Computed values

L12 Pt₃Nd, (310) face
functional: LDA
work function φ: 4.10 eV

Hf₅N₂ (space group C2/c, no. 15), (112) face
functional: r²SCAN
work function φ: 3.95 eV

CuSiAsTe (space group R3m), (11-20) surface
functional: r2SCAN+rVV10
work function φ: 4.80 eV

Y3GaO (space group Cmcm), (130) surface
functional: r²SCAN
work function φ: 3.24 eV

IrMo₂B₂ (space group Pnnm, no. 58), (010) face
functional: GGA-PBEsol
work function φ: 5.26 eV

Bi₄Zn₃Sb₂ (space group P1̄, no. 2), (101̄) face
functional: r2SCAN+rVV10
work function φ: 4.10 eV

B19 Mg₀.₅Cd₀.₅, (001) face
functional: r²SCAN
work function φ: 3.95 eV

Sn₂PdLa (space group Cmcm, no. 63), (110) face
functional: r²SCAN
work function φ: 3.37 eV

AcIr2Ga4 (space group Pnma), (101) surface
functional: r²SCAN
work function φ: 2.93 eV

Zr₅S₂ (space group C2/c, no. 15), (201̄) face
functional: r2SCAN+rVV10
work function φ: 3.71 eV

AgPdSc₂ (space group P4/mmm, no. 123), (111) face
functional: r²SCAN
work function φ: 3.31 eV

Mg3In2Ge3 (space group Pnma), (100) surface
functional: GGA-PBEsol
work function φ: 3.86 eV

Sc₅GeTe₄ (space group R3̄m, no. 166), (011̄2) face
functional: r2SCAN+rVV10
work function φ: 3.91 eV

Ir₂Ta₂La (space group I4/mmm, no. 139), (103) face
functional: r²SCAN
work function φ: 3.56 eV

NiCoZr (space group Imma, no. 74), (103) face
functional: r²SCAN
work function φ: 4.13 eV

Ca3Ni2Ga9 (space group Immm), (001) surface, no spin
functional: r²SCAN
work function φ: 3.34 eV

ScHfN2 (space group P63/mmc), (10-11) surface
functional: r2SCAN+rVV10
work function φ: 3.30 eV

AlNbRu₂ (space group Fm3̄m, no. 225), (110) face
functional: r²SCAN
work function φ: 4.48 eV

Mo₃TlTe₃ (space group P6₃/m, no. 176), (101̄0) face
functional: GGA-PBEsol
work function φ: 3.72 eV

SnMg₈ (space group I4/mmm, no. 139), (411) face
functional: r²SCAN
work function φ: 3.72 eV

In₄AgBa (space group Cmcm, no. 63), (010) face
functional: r²SCAN
work function φ: 3.90 eV

TlTaTi₂ (space group Cmcm, no. 63), (110) face
functional: r²SCAN
work function φ: 4.15 eV

Ni₅Nb₂Te₆ (space group P1̄, no. 2), (010) face, spin polarisation off
functional: r2SCAN+rVV10
work function φ: 4.58 eV

Ce3Al4Si6 (space group P-3m1), (10-13) surface
functional: r²SCAN
work function φ: 3.51 eV